Calculated properties

DFT-LDA gives Y₂NbVO₈ (I-4m2, #119) (remark: doubtful: it includes the strain energy of another functional's geometry) an energy of mixing from YVO4 and YNbO4 in the I41/amd structure of 2.292 meV/atom.